AgCu2VSe4 (P-42m, #111), temperature: 300 / r2SCAN meta-GGA / lattice thermal conductivity along c at 300 K by the Boltzmann equation in r2SCAN: 2.54 W/(m K)
KNa2P9 (P1, #1) / HSE06 hybrid DFT / calculated least direct gap: 2.39 eV / density: 1.91 g/cm³ / energy above competing phases: 20 meV/atom
Cs4Te3SeS2 (P1, #1) / DD-r2SCANH with spin-orbit coupling / calculated band gap: 2.0 eV
Tl2Ba2Mg11Sb2F34 (P-1) / DD-r2SCANH with spin-orbit coupling / calculated band gap: 8.0 eV
Si4TeO11 (R-3c, #167) / r2SCAN meta-GGA / shear modulus: 44 GPa / Young's modulus: 107 GPa
GaAlSb2 (P-4m2) / r2SCAN+rVV10 / net magnetic moment: 0.0 μB per atom
Ga3AsS3 (R3m, #160), temperature: 300 / r2SCAN+rVV10 / lattice thermal conductivity in its best direction at 300 K by the Boltzmann equation in r2SCAN: 15.12 W/(m K) / mean lattice thermal conductivity with one isotope of each element at 300 K by the Boltzmann equation in r2SCAN: 14.31 W/(m K) / share of the heat-carrying phonons' scattering that is by four-phonon collisions at 300 K by the Boltzmann equation in r2SCAN: 6.5 % / free path beyond which half of the heat is carried at 300 K by the Boltzmann equation in r2SCAN: 91.4 nm / lattice thermal conductivity along a at 300 K by the Boltzmann equation in r2SCAN: 13.46 W/(m K) / lattice thermal conductivity along b at 300 K by the Boltzmann equation in r2SCAN: 13.46 W/(m K)
Hf3Bi (P4_2/n, #86) / r2SCAN+rVV10 / volume: 23 Å³ per atom
LaAl2Si2 (P-3m1, #164) / r2SCAN meta-GGA / density: 3.80 g/cm³ / energy above competing phases: -7 meV/atom / cohesive energy: 4.55 eV/atom / states at Fermi level: 0.36 per eV per atom
Tl5IBr8 (I-4) / a fit to the RPA's screening (on r2SCAN's bands) / inverse range of the screening: 1.14 Å⁻¹
Ga2BiSb2 (R3m, #160) / r2SCAN meta-GGA / volume: 31 Å³ per atom
Be5PtTe6 (P4_2/mmc, #131) / HSE06 hybrid DFT / calculated band gap: 0.8 eV